DFT results

[DFT (r2SCAN)] Mo solute at the fcc Ir Σ3 (111)[1-10] STGB (coherent twin), substituting for Ir, 5.21 solute atoms per nm²: shortest Mo-Ir distance = 2.70 Å, Bader charge of the Mo solute = 1.21 e, expansion normal to the boundary, relative to the clean one = 0.01 Å